monoclinic Pt2Ca5 (space group C2/c, no. 15), (001) face, 11.2 Å slab
functional: HSE
work function: 2.89 eV